Computed values

Crystal & Case & Method & Remark & Result \\
\hline
melt-quenched amorphous Hf0.69Zr0.2Al0.11Ox & - & r2SCAN+rVV10 & a learned potential made the glass & ρ 8.122 g/cm³; modulus of elasticity 148.001 GPa; avg. CN of cations 6.224; average bond length 2.083 Å; energy of formation from the elements -3.671 eV per atom \\
amorphous Hf$_{0.77}$Si$_{0.15}$Zr$_{0.08}$O$_{x}$N$_{y}$ (N/(N+O) = 0.42) & - & r2SCAN+rVV10 & a learned potential made the glass & harmonic phonon specific heat at 100 K 0.118 J/(g K); harmonic phonon specific heat at 150 K 0.172 J/(g K); harmonic phonon specific heat at 200 K 0.217 J/(g K); harmonic phonon specific heat at 250 K 0.251 J/(g K); harmonic phonon specific heat at 300 K 0.277 J/(g K); harmonic phonon specific heat at 400 K 0.312 J/(g K) \\
amorphous Si80B20 oxynitride with 69% N & - & r2SCAN with HSE06's shift & a learned potential made the glass & calculated Tauc-plot optical bandgap 4.764 eV; index of refraction (n) for 633 nm light 1.872 \\
amorphous B$_{0.69}$H$_{0.26}$N$_{0.05}$ (1.470 g/cm3) & - & r2SCAN+rVV10 & a learned potential made the glass & modulus of elasticity 85.218 GPa; mean coordination number ⟨r⟩ 5.585; average bond length 1.772 Å; energy of formation from the elements 0.019 eV per atom; scalar pressure -1.827 GPa \\
amorphous Sb$_{13}$Te$_{87}$ & - & r2SCAN+rVV10 & a learned potential made the glass & harmonic phonon specific heat at 500 K 0.195 J/(g K); harmonic phonon specific heat at 600 K 0.196 J/(g K) \\
amorphous Si$_{0.87}$K$_{0.13}$O$_{1.805}$ & - & r2SCAN+rVV10 & a learned potential made the glass & ε$_{∞}$ 2.13; static dielectric constant 4.74 \\
amorphous La51Ti49 oxide & - & r2SCAN+rVV10 & a learned potential made the glass & ε$_{∞}$ 4.54; static dielectric constant 25.0 \\
amorphous Ge$_{23}$Se$_{77}$ & - & r2SCAN+rVV10 & a learned potential made the glass & ρ 4.18 g/cm³ \\
amorphous As$_{48}$In$_{17}$Se$_{35}$ & - & r2SCAN+rVV10 & a learned potential made the glass; its conductivities tend to be high & Cahill–Pohl κ$_{min}$ at 300 K 0.33 W m-1 K-1; Cahill-Pohl minimum thermal conductivity at high temperature 0.34 W m-1 K-1; v$_{L}$ 2.64 km/s; shear wave speed 1.40 km/s \\
amorphous Si4O5N2 & N vacancy, mean over sites, Fermi level at the valence band's top, against N2 molecules & HSE06 & this method failed its lab check in oxides; a learned potential made the glass; HSE06 spreads holes too much in silica; a lower structure may be missing & defect formation enthalpy in charge state +2 0.88 eV; defect formation enthalpy in charge state +1 0.85 eV; defect formation enthalpy in charge state 0 3.62 eV; defect formation enthalpy in charge state -1 6.83 eV \\
amorphous Zn$_{0.62}$In$_{0.17}$Ge$_{0.15}$Ga$_{0.06}$O$_{1.265}$ & - & r2SCAN+rVV10 & a learned potential made the glass & ε$_{∞}$ 4.03; static dielectric constant 13.0 \\
amorphous O$_{0.6667}$Ti$_{0.3333}$ & N substitutional on O (N$_\text{O}$), arithmetic mean over sites, Fermi level at E$_{V}$, with respect to molecular N$_{2}$ and molecular O$_{2}$ & r2SCAN & the same calculation in HSE06 failed its lab check; a learned potential made the glass & defect formation enthalpy in charge state +1 3.11 eV; defect formation enthalpy in charge state 0 5.06 eV; defect formation enthalpy in charge state -1 6.26 eV \\
amorphous Nb66Ti21Ta13 oxide & - & r2SCAN+rVV10 & a learned potential made the glass & harmonic phonon specific heat at 100 K 0.193 J/(g K); harmonic phonon specific heat at 150 K 0.292 J/(g K); harmonic phonon specific heat at 200 K 0.368 J/(g K); harmonic phonon specific heat at 250 K 0.426 J/(g K); harmonic phonon specific heat at 300 K 0.469 J/(g K); harmonic phonon specific heat at 400 K 0.526 J/(g K) \\
amorphous N$_{37}$Zr$_{63}$ & - & r2SCAN & a learned potential made the glass; some cells are partly ordered & harmonic phonon specific heat at 100 K 0.170 J/(g K); harmonic phonon specific heat at 150 K 0.240 J/(g K); harmonic phonon specific heat at 200 K 0.286 J/(g K); harmonic phonon specific heat at 250 K 0.316 J/(g K); harmonic phonon specific heat at 300 K 0.336 J/(g K); harmonic phonon specific heat at 400 K 0.360 J/(g K) \\
amorphous In$_{0.7}$Ge$_{0.24}$Zr$_{0.06}$O$_{1.65}$ & - & r2SCAN+rVV10 & a learned potential made the glass & mean Born charge of Ge 3.50 e; mean Born charge of In 3.31 e; mean Born charge of O -2.09 e; mean Born charge of Zr 4.70 e \\
amorphous Al$_{0.58}$Si$_{0.28}$Ca$_{0.14}$O$_{1.57}$ & - & r2SCAN+rVV10 & a learned potential made the glass & mean Born charge of Al 2.69 e; mean Born charge of Ca 2.38 e; mean Born charge of O -1.75 e; mean Born charge of Si 3.10 e \\
amorphous Ge20P10Se70 & - & r2SCAN+rVV10 & a learned potential made the glass & harmonic phonon specific heat at 100 K 0.222 J/(g K); harmonic phonon specific heat at 150 K 0.270 J/(g K); harmonic phonon specific heat at 200 K 0.296 J/(g K); harmonic phonon specific heat at 250 K 0.311 J/(g K); harmonic phonon specific heat at 300 K 0.319 J/(g K); harmonic phonon specific heat at 400 K 0.329 J/(g K) \\
amorphous O$_{0.625}$Al$_{0.25}$Si$_{0.125}$ & holes trapped by the film itself, arithmetic mean over sites & HSE06 & this method missed its lab check; a learned potential made the glass; HSE06 spreads holes too much in silica & E$_{vert}$(+1→0) referenced to the valence band maximum 2.57 eV; vertical charge transition level below the CBM, charge +1 to 0 3.17 eV \\
amorphous Si$_{0.37}$B$_{0.34}$P$_{0.29}$O$_{1.975}$ & - & r2SCAN+rVV10 & a learned potential made the glass; this method failed its lab check; its conductivities tend to be low & vibrational thermal conductivity at 600 K in the Allen–Feldman model 0.920 W m-1 K-1 \\
amorphous Sn$_{0.57}$In$_{0.2}$Ga$_{0.14}$Al$_{0.09}$O$_{1.785}$ & - & r2SCAN+rVV10 & a learned potential made the glass; this method failed its lab check; its conductivities tend to be low & κ$_{AF}$(300 K) 0.808 W m-1 K-1; thermal diffusivity at 300 K 0.324 mm²/s \\
amorphous Zn$_{0.5}$Ge$_{0.26}$In$_{0.13}$Sn$_{0.11}$O$_{1.435}$ & - & r2SCAN+rVV10 & a learned potential made the glass & ε$_{∞}$ 3.86; static dielectric constant 14.1 \\
amorphous Ti$_{0.88}$Hf$_{0.12}$O$_{2}$ & - & r2SCAN & a learned potential made the glass & static dielectric constant 29.081 \\
amorphous Al$_{0.49}$Si$_{0.28}$Hf$_{0.23}$O$_{1.755}$ & - & r2SCAN+rVV10 & a learned potential made the glass & ε$_{∞}$ 2.96; static dielectric constant 9.09 \\
amorphous Ta38Ga26Ti22Si14 oxide & - & r2SCAN+rVV10 & a learned potential made the glass; this method failed its lab check; its conductivities tend to be low & vibrational thermal conductivity at 100 K in the Allen–Feldman model 0.366 W m-1 K-1; vibrational thermal conductivity at 150 K in the Allen–Feldman model 0.495 W m-1 K-1; vibrational thermal conductivity at 200 K in the Allen–Feldman model 0.586 W m-1 K-1; vibrational thermal conductivity at 250 K in the Allen–Feldman model 0.654 W m-1 K-1; vibrational thermal conductivity at 400 K in the Allen–Feldman model 0.773 W m-1 K-1; vibrational thermal conductivity at 500 K in the Allen–Feldman model 0.813 W m-1 K-1 \\
amorphous Si90Al10 oxynitride with 90% N & - & r2SCAN+rVV10 & a learned potential made the glass & mean Born charge of Al 2.86 e; mean Born charge of N -2.43 e; mean Born charge of O -2.09 e; mean Born charge of Si 3.26 e \\
amorphous Zn$_{0.62}$Al$_{0.38}$O$_{1.19}$ & - & r2SCAN+rVV10 & a learned potential made the glass & harmonic phonon specific heat at 500 K 0.688 J/(g K); harmonic phonon specific heat at 600 K 0.713 J/(g K) \\
amorphous Ti51Nb32Ta17 oxide & - & r2SCAN+rVV10 & a learned potential made the glass & ε$_{∞}$ 5.07; static dielectric constant 28.4 \\
amorphous Si$_{0.77}$Mg$_{0.23}$O$_{x}$N$_{y}$ (N/(N+O) = 0.14) & - & r2SCAN & a learned potential made the glass & form. energy -2.603 eV per atom \\
melt-quenched amorphous zinc indium tin oxide (In/(Zn+In+Sn) = 0.4, Sn/(Zn+In+Sn) = 0.1) & - & r2SCAN+rVV10 & a learned potential made the glass & harmonic phonon specific heat at 500 K 0.471 J/(g K); harmonic phonon specific heat at 600 K 0.484 J/(g K) \\
amorphous Ge$_{18}$S$_{30}$Te$_{52}$ & - & r2SCAN+rVV10 & a learned potential made the glass; the alloy has partly unmixed & harmonic phonon specific heat at 500 K 0.273 J/(g K); harmonic phonon specific heat at 600 K 0.275 J/(g K) \\
amorphous Ge24Sb17Si14Se22.5Te22.5 & - & r2SCAN+D3 & a learned potential made the glass & calculated E$_{g}$ excluding tail states 1.203 eV \\
amorphous Ag$_{11}$Ge$_{20}$S$_{22}$Se$_{47}$ & - & r2SCAN+rVV10 & a learned potential made the glass & ρ 4.37 g/cm³ \\